formula  method  remark  rate per path of hopping on the terrace (25 °C) [s⁻¹]  rate per path of hopping on the terrace (100 °C) [s⁻¹]  rate per path of hopping on the terrace (250 °C) [s⁻¹]  rate per path of hopping on the terrace (400 °C) [s⁻¹]
W adatom at a close-packed Ir(100) step  transition-state theory on r²SCAN+rVV10  this method missed its lab check on barriers; the adatom is metastable, as it's lower once it enters or rearranges the surface  8.9e-18  7.3e-12  4.1e-05  0.22
Ru adatom at a close-packed Nb(110) step  transition-state theory on PBEsol  the same calculation in r2SCAN+rVV10 missed its lab check on barriers; the adatom is metastable, as it's lower once it enters or rearranges the surface  41000  1.4e+06  7.4e+07  6.8e+08